{"compound": "ZrNbSn", "space_group": "I4/mmm", "system": "Sb_Sn, 1 in 10", "method": "r²SCAN+rVV10", "density of states N(E) averaged over approximately EF ± 0.4 eV [states/eV per atom]": 0.507}
{"compound": "ordered Hf1.5Ti1.5In", "space_group": "Pmm2", "method": "DFT (PBEsol)", "mean atomic volume [A^3/atom]": 19}
{"compound": "Ag6GaSn", "space_group": "P4/mmm", "system": "Cd_Ag (next to 8 Ag and 4 Ga), 1 in 24", "method": "HSEsol", "remark": "doubtful", "density of states N(E) averaged over approximately EF ± 0.4 eV [states/eV per atom]": 0.229}
{"compound": "TiVO4(110) surface", "space_group": "I4_1md", "system": "11.4 Å film", "method": "r²SCAN+D3(BJ)", "max. atomic spin moment ms [Bohr magnetons]": 1.294}
{"compound": "Ba2CuO3", "space_group": "Immm", "system": "Sn_Cu, 1 in 5", "method": "PET-MAD-S 1.6 (machine-learned potential)", "substitution energy [eV]": -0.2}
{"compound": "ZrNi8Zn3", "space_group": "P3m1", "method": "r²SCAN+SOC", "density of states N(E) averaged over approximately EF ± 0.4 eV [states/eV per atom]": 0.955}
{"compound": "LaNiGe2(001) surface", "space_group": "Pnma", "system": "5.2 Å film", "method": "r2SCAN meta-GGA", "surface energy γ [J m-2]": 1.2}
{"compound": "Ta3Mn", "space_group": "P4/mmm", "system": "(110) surface, 8.8 Å film", "method": "BEEF-vdW", "remark": "doubtful: it includes the strain energy of another functional's geometry", "surface energy γ [J m-2]": 2.8}
{"compound": "LaAg3Zn2", "space_group": "P6_3/mmc", "system": "Zr_La, 1 in 6", "method": "r2SCAN meta-GGA", "lattice constant a [Å]": 4.554, "c lattice constant [Å]": 13.13, "mean dopant–neighbour distance over the 14 closest atoms [Å]": 3.139, "relative change in volume per atom [%]": -3.011}
{"compound": "YAgSnTe3(100) surface", "space_group": "P2_1/m", "system": "8.5 Å film", "method": "DFT (PBEsol)", "IP [eV]": 4.2}
{"compound": "TiWCoPtSi4", "space_group": "Cm", "method": "HSE06 hybrid DFT", "remark": "doubtful: it includes the strain energy of another functional's geometry", "formation energy [eV atom⁻¹]": -0.3}
{"compound": "In3AlPAs3", "space_group": "Pmm2", "system": "Hg_Al, 1 in 4", "method": "DFT (PBEsol)", "substitution energy [eV]": 1.6}
{"compound": "Sc6P2As3Sb", "space_group": "P-1", "system": "Te_As (site 1 of 2), 1 in 9", "method": "DFT (PBEsol)", "substitution energy [eV]": 0.4}
{"compound": "Bi3SbO7", "space_group": "P-1", "system": "Mg_Bi (6-fold site), 1 in 12", "method": "DFT-LDA", "total magnetic moment per cell [Bohr magnetons]": 1, "max. atomic spin moment ms [Bohr magnetons]": 0.181}
{"compound": "Cu2ZnO4", "space_group": "R3m", "system": "Al substituting for Zn (6-fold site), 1 in 4", "method": "DFT (PBEsol)", "density of states N(E) averaged over approximately EF ± 0.4 eV [states/eV per atom]": 0.780}
{"compound": "CoCu8", "space_group": "I4/mmm", "method": "PBEsol+DMFT", "largest persistent d-electron local moment in the paramagnet [Bohr magnetons]": 1.124, "maximum instantaneous local moment of a d shell [Bohr magnetons]": 1.625, "quasiparticle mass enhancement 1/Z": 2.562}
{"compound": "Zr3Ir4", "space_group": "R-3", "system": "Zn_Ir (14-fold site), 1 in 16", "method": "DFT (PBEsol)", "substitution energy [eV]": 0.2}
{"compound": "SrHOCl", "space_group": "P63mc", "system": "Br substituting for Cl, 1 in 8", "method": "DD-RSH-CAM", "calculated largest gap near EF [eV]": 8.553, "calculated HOMO-LUMO gap [eV]": 8.553}
{"compound": "ScInAl2N4", "space_group": "Pmm2", "system": "Cd_Al (site 1 of 2), 1 in 8", "method": "M08-HX", "calculated HOMO-LUMO gap [eV]": 0.000}
{"compound": "ordered In0.6Ga0.4N", "space_group": "Imm2", "system": "Vac_Ga⁰, 30-atom cell, from the pure elements", "method": "HSE06 hybrid DFT", "energy of formation [eV]": 7.6}
{"compound": "Tl2CSe2S", "space_group": "Cc", "method": "r2SCAN meta-GGA", "mean atomic volume [A^3/atom]": 27}
{"compound": "Ca3AuAl3Ge2", "space_group": "P31m", "system": "Zn_Al, 1 in 9", "method": "PET-MAD-S 1.6 (machine-learned potential)", "substitution energy [eV]": 0.1}
{"compound": "Ti5Ge3", "space_group": "P6_3/mcm", "system": "Co_Ge, 1 in 12", "method": "r2SCAN meta-GGA", "density of states N(E) averaged over approximately EF ± 0.4 eV [states/eV per atom]": 0.745}
{"compound": "anti-bixbyite magnesium nitride", "system": "F_N (site 1 of 2), 1 in 16", "method": "r2SCAN meta-GGA", "substitution energy [eV]": -1.1}
{"compound": "Sc2Rh6B(111) surface", "space_group": "Fm-3m", "system": "4.6 Å film", "method": "r2SCAN meta-GGA", "average nearest-neighbor distance ⟨dNN⟩ [Å]": 2.198, "film thickness (nucleus to nucleus) [Å]": 2.302, "shortest interatomic distance [Å]": 2.049}
{"compound": "ZrMnGe2", "space_group": "P4/nmm", "system": "Mo_Mn, 1 in 8", "method": "DFT-LDA", "remark": "doubtful: it includes the strain energy of another functional's geometry", "substitution energy [eV]": 1.2}
{"compound": "ordered Mg0.5Zn0.5Se", "space_group": "Cm", "system": "Mg_Zn⁰ (site 3 of 3), 24-atom cell, from the pure elements", "method": "AM05", "remark": "doubtful: it includes the strain energy of another functional's geometry", "energy of formation [eV]": -1.2}
{"compound": "Ca6SeTeS4", "space_group": "C2", "method": "HSE06 hybrid DFT", "energy relative to the composition-weighted average of Ca6SeTe5 and Ca6SeS5 in their C2/m forms [meV per atom]": 32.29}
{"compound": "Y6AuSe5(010) surface", "space_group": "C2/m", "system": "18.2 Å film", "method": "r2SCAN meta-GGA", "electron work function [eV]": 2.7}
{"compound": "BaIr", "space_group": "P63/mmc", "system": "Pt substituting for Ir (site 1 of 2), 1 in 16", "method": "BEEF-vdW", "remark": "doubtful: it includes the strain energy of another functional's geometry", "substitution energy [eV]": -1.1}
{"compound": "Ta3NbV2C6", "space_group": "P3m1", "system": "neutral C vacancy (site 6 of 6), 48-atom cell, from the pure elements", "method": "PET-OMAD-S (machine-learned potential)", "energy of formation [eV]": -0.4}
{"compound": "Mg3NiO4", "space_group": "Cmmm", "method": "rigid-ion Morse (force field)", "mean atomic volume [A^3/atom]": 9}